PET-OMAD-S (machine-learned potential) predicts that TaNbP2 (space group Imm2) (Imm2 order with 50% unlike pairs) has a ΔE relative to the Imm2 ordered structure (17% unlike pairs) of -2.096 meV per atom.